DFT results

[detailed balance with unit sticking on optB88-vdW//rev-vdW-DF2] CH3CH(CH3)NH2 on Al-terminated NiAl(100) (remark: the same calculation in rev-vdW-DF2 missed its lab check on binding energies): log10(k_des/s⁻¹) at 200 °C = 1.2, log10(k_des/s⁻¹) at 300 °C = 3.9, log10(k_des/s⁻¹) at 400 °C = 5.8
[detailed balance with unit sticking on optB88-vdW//rev-vdW-DF2] Al(N(CH3)2)2(dmap) adsorbed on Al-terminated Ni2Al3(10-11), dmap: 1-dimethylamino-2-propoxide (remark: the same calculation in rev-vdW-DF2 missed its lab check on binding energies): log10(k_des/s⁻¹) at 200 °C = -12.4, log10(k_des/s⁻¹) at 300 °C = -6.7, log10(k_des/s⁻¹) at 400 °C = -2.7
[detailed balance with unit sticking on optB88-vdW//rev-vdW-DF2] cyclo[CH2CHCHCH2CHCHCHCH] adsorbed on Al/Cu-terminated θ-CuAl2(101) (remark: the same calculation in rev-vdW-DF2 missed its lab check on binding energies; the surface itself rearranges): log10(k_des/s⁻¹) at 200 °C = 7.8, log10(k_des/s⁻¹) at 300 °C = 9.7, log10(k_des/s⁻¹) at 400 °C = 11.0
[detailed balance with unit sticking on r²SCAN+rVV10//rev-vdW-DF2] Al(Me-amd)I2 on the Al/Ir-terminated IrAl(110) surface, Me-amd: N,N'-dimethylacetamidinate (remark: the same calculation in rev-vdW-DF2 missed its lab check on binding energies; an adsorbate has partly split; some starts fell apart, so it may be short-lived): log10(k_des/s⁻¹) at 400 °C = -0.4
[detailed balance with unit sticking on r²SCAN+rVV10//rev-vdW-DF2] adsorbed HN(CH3)2 on the Al-terminated ZrAl3(110) slab in the D0₂₃ structure (remark: the same calculation in rev-vdW-DF2 missed its lab check on binding energies): log10(k_des/s⁻¹) at 200 °C = 3.3, log10(k_des/s⁻¹) at 300 °C = 5.6, log10(k_des/s⁻¹) at 400 °C = 7.2
[detailed balance with unit sticking on r²SCAN+rVV10//rev-vdW-DF2] SiCl3I(ads) on the mixed Mo–Si termination of tetragonal MoSi2(110) (remark: the same calculation in rev-vdW-DF2 missed its lab check on binding energies): log10(k_des/s⁻¹) at 200 °C = -5.3, log10(k_des/s⁻¹) at 300 °C = -1.6, log10(k_des/s⁻¹) at 400 °C = 1.1
[detailed balance with unit sticking on rev-vdW-DF2] HCOOH(ads) on Ir(100) (remark: this method missed its lab check on binding energies): log10(k_des/s⁻¹) at 200 °C = 7.8, log10(k_des/s⁻¹) at 300 °C = 9.3, log10(k_des/s⁻¹) at 400 °C = 10.3
[detailed balance with unit sticking on RPBE//rev-vdW-DF2] Al(CH3)F2(ads) on Pt(111) (remark: the same calculation in rev-vdW-DF2 missed its lab check on binding energies; a bond is so stretched that an adsorbate may be little more than its pieces): log10(k_des/s⁻¹) at 200 °C = 8.8, log10(k_des/s⁻¹) at 300 °C = 10.2, log10(k_des/s⁻¹) at 400 °C = 11.1